iron cobalt boride FeCo3B4 (space group Pm), copper substituting for cobalt (site 3 of 3), with 8.33% copper by r2SCAN → density of states within about 0.4 eV of the Fermi level 0.369 states/eV per atom, spin polarisation near the Fermi level -15.34 %, net spin moment of the cell 3.625 μB, largest spin moment on one atom 1.668 μB
Mg-Zn compound Mg5Zn (space group R32), gallium substituting for zinc, site fraction 1/8 by WC → density of states within about 0.4 eV of the Fermi level 0.336 states/eV per atom